We ran r2SCAN+rVV10 on a surface As atom (bonded to Ga and As, and to Cl of the adsorbate; 0.1 Å above the adsorbate-free surface's top heavy atom) beside reacted ClF3 (split into Cl (on As and In), F (on Ga), F (on In) and F (on Ga and In)) on In₀.₅Ga₀.₅As(110) (clean surface) (adsorbed at a surface density of 0.69 × 10¹⁴ per cm²) (remark: the alloy is an ordered stand-in; other products may be lower) and found that its length of the As–Ga bond is 2.45 angstrom, its d(As–As) is 2.46 angstrom and its bond length between surface As and adsorbate Cl is 2.35 angstrom.